DFT results

Within DFT (PBEsol), BiIn [P-6m2] ([0001] axis strained by +2%, remaining dimensions unchanged) (remark: doubtful: the k-mesh, or the interpolation on it, may be too coarse) is found to have a density of states N(E) averaged over approximately EF ± 0.2 eV of 0.534 states/eV per atom.
Within DFT-LDA, HgMgMn2STe3 [Pm] (remark: not the ground state) is found to have a density of states N(E) averaged over approximately EF ± 0.2 eV of 0.086 states/eV per atom, a spin polarization near EF of 35.55 % and a largest atomic spin magnetic moment of 4.598 Bohr magnetons.